With LAK on r2SCAN geometries, we obtain for a Ga atom (with a share of the trapped electrons; neighbours O at 1.89, 1.91 and 1.92 Å; nearest metal Ga at 2.55 Å; 1.58 Å from the defect) at an O vacancy holding one H (charge -1; as H on metal; the missing O was bonded to 3 Ga; nearest metals Ga at 1.6 Å, Ga at 1.7 Å, Ga at 2.2 Å, Zn at 3.3 Å and Ga at 3.5 Å) in amorphous Ga-Zn oxide (Ga:Zn = 2:1) (remark: such values missed their lab check; a learned potential made the glass; metals trap two of the electrons) a quadrupole coupling C_Q of ⁷¹Ga of -22.4 MHz and a field-gradient asymmetry η of 0.39.
With r²SCAN, we obtain for the vacancy–Ga complex (V_As–Ga_As) in zinc-blende gallium monoarsenide (net spin 1 μB at charge 0 and 0 μB at charge -1, in a metastable form at charge -1) (remark: such values missed their lab check) a relaxation energy (charge 0, from the geometry of charge -1) of 0.16 eV, a Huang Rhys factor (charge 0, from the geometry of charge -1) of 12, an effective phonon energy (charge 0, along the 0/-1 configuration coordinate) of 12 meV, a relaxation energy (charge -1, from the geometry of charge 0) of 0.18 eV, a Huang Rhys factor (charge -1, from the geometry of charge 0) of 13 and an effective phonon energy (charge -1, along the 0/-1 configuration coordinate) of 13 meV.